monoclinic HfO2 (space group P21/c), Ti_Hf-Sn_Hf associate, charge -1, spin 1/2, about C1 symmetry, nucleus: Ti with 7 O at 2.02 to 2.28 Å, part of the defect and with the most spin | r2SCAN on HSE06 geometries | atomic spin population (Voronoi partitioning): 0.877 electrons